Task: estimate the r²SCAN+U shifted to the HSE06 gap result for triclinic AlTiO3 in P1.
Answer: calculated blueshift of the absorption onset from the bandgap 0.07 eV, photon energy at which the direct absorption coefficient reaches 10 μm⁻¹ 2.83 eV, direct absorption coefficient at 589 nm 0.00 per μm and maximum theoretical PV efficiency for a 0.5-micrometer-thick absorber (direct absorption only) 14.4 %

Q: What does r2SCAN give for monoclinic Zr4CoCuAs2 in Pm?
A: The ρ × λ (worst axis) is 67.4 ×10⁻¹⁶ Ω m².